First-principles data

r²SCAN+D3(BJ) gives a S-for-I substitution (S(I)) in CdI2-type I2Mg (1 of 18 replaced) a lattice constant a of 4.137 Å, a lattice constant c of 6.877 Å, a mean distance from the doped site to its 3 nearest neighbours of 2.528 Å and a change in volume per atom of -0.931 %.
PBE+D3(BJ) predicts that NbWMo2S8 (niobium tungsten molybdenum sulfide) [P3m1] has a lattice constant a of 3.186 Å and a lattice constant c of 24.00 Å.
PBE+D3(BJ) gives Pb substituting for Ga in InGaSe2 [P-6m2] (1 in 8) a lattice constant a of 3.950 Å, a lattice constant c of 16.26 Å, a mean distance from the doped site to its 4 nearest neighbours of 2.786 Å and a change in volume per atom of 2.761 %.
r²SCAN+D3(BJ) gives a Ga-for-Sn substitution (Ga(Sn)) in SnF4 (tin fluoride) [I4/mmm] (1 of 5 replaced) a lattice constant a of 4.006 Å, a lattice constant c of 7.908 Å, a mean distance from the doped site to its 6 nearest neighbours of 1.897 Å and a change in volume per atom of -1.341 %.
r2SCAN predicts that GeHfSi3Ti3 [Pm] has a lattice constant a of 5.083 Å, a lattice constant b of 3.689 Å, a lattice constant c of 6.662 Å, a density of 6.367 g/cm³, a mean distance to the nearest neighbour of 2.524 Å and a β of the conventional cell of 90.49 °.
PBEsol gives RuCuAg [I4mm] a lattice constant a of 2.621 Å, a lattice constant c of 12.05 Å, a density of 10.93 g/cm³, a mean distance to the nearest neighbour of 2.613 Å and a shortest distance between two atoms of 2.610 Å.
r2SCAN gives PtNiSi2 (platinum nickel silicide) [P4mm] a lattice constant a of 3.288 Å and a lattice constant c of 4.834 Å.
PBEsol predicts that B substituting for Ge in GeSi2N4 [Cc] (1 in 4) has a lattice constant a of 6.468 Å, a lattice constant b of 9.184 Å, a lattice constant c of 5.618 Å, a mean distance from the doped site to its 4 nearest neighbours of 1.592 Å and a change in volume per atom of -3.973 %.